## defect chalcopyrite mercury selenogallate
hybrid DFT (HSE06) results
calculated minimum direct band gap: 1.90 eV
calculated band gap including spin-orbit coupling: 1.75 eV
measured: smallest direct gap 1.95 eV (thiogallate, 300 K, optical), band gap 1.95 eV (defect chalcopyrite, 298 K)

## orthorhombic GeSc$_{2}$Zn$_{3}$ (Pmc2$_{1}$, #26), (0 1 1) surface plane
RPBE results
ΔE$_{ads}$ of undissociated N$_{2}$ at the RPBE level: -0.77 eV

## anti-ReO3 tricopper nitride
DFT (r2SCAN) results
formation energy: 0.24 eV/atom
measured: formation enthalpy 75 kJ/mol (298 K)

## tetragonal Cd$_{4}$CuSb$_{16}$Sn$_{8}$Zn$_{3}$ (I$\bar{4}$, #82)
r2SCAN+rVV10 results
atomic volume: 32.4 Å³ per atom

## tetragonal Mg$_{2}$OsY$_{3}$ (P4/mmm, #123)
DFT (r2SCAN) results
shear modulus of elasticity: 31 GPa
Young's modulus: 79 GPa

## tetragonal AlGaHgS$_{4}$ (I$\bar{4}$, #82)
DFT (r2SCAN) results
calculated energy gap: 2.39 eV

## orthorhombic ordered Hf$_{1.5}$Ti$_{0.5}$N (Amm2, #38)
DFT (r2SCAN) results
mass density: 11.59 g/cc
energy relative to the most stable decomposition products: 35 meV/atom
cohesive energy (E$_{coh}$): 6.91 eV/atom
density of states at the Fermi level: 0.42 per eV per atom

## tetragonal ordered Mg$_{0.5}$Hg$_{0.25}$Zn$_{0.25}$Se (I$\bar{4}$2m, #121), (1 1 4) surface plane
DFT (r2SCAN) results
surface energy σ: 0.52 J/m²

## triclinic Al$_{7}$InLa$_{7}$O$_{24}$Sc (P1, #1)
r2SCANh results
mass density: 6.37 g/cc
energy relative to the most stable decomposition products: 76 meV/atom

## monoclinic Au$_{2}$La$_{6}$N (P2$_{1}$/c, #14), (0 1 1) surface plane
DFT (r2SCAN) results
workfunction: 3.00 eV

## γ-dicalcium germanate
DFT (r2SCAN) results
formation energy of a surface O vacancy: 4.00 eV

## Ta3B2 (P4/mbm), (101) surface
DFT-PBEsol results
surface energy σ: 3.83 J/m²